Crystal, Space group, System, Theory, Result
tetragonal LaBa₈, "I4/mmm, No. 139", -, r²SCAN, density of states within about 0.4 eV of the Fermi level 1.778 states/eV per atom
MgCd3Zn2Te6, Cm, -, PBEsol, energy of formation -0.44 eV per atom
monoclinic Sb₆Se₄Te₅, "C2/m, No. 12", "sheet, 2-layer-thick film", MACE-MPA-0+D3(BJ) (machine-learned potential), cleavage energy 0.43 J/m²
tetragonal Cd₃BeS₄(100) surface, "I4̄2m, No. 121", film thickness 11.2 Å, r2SCAN+rVV10, ionization potential 6.38 eV